compound & system & method & remark & net spin moment, q = 0 [μB] & d(C–C), shortest across the vacancy in the 0 charge state [Å] & largest Hirshfeld-projected spin on any one atom, an C atom, charge state 0 [μB] \\
\hline
Si vacancy near the SiO$_{2}$ interface on both polar faces of 4H-SiC (model 3) & d = 0.6 Å into 4H-SiC at interface 1 (Si face (0001) facing SiO$_{2}$), bonds to 3 C + 1 O & HSE06 & one site in one model; the defect moves or rebonds away from this site & 2 & 1.47 & 1.11 \\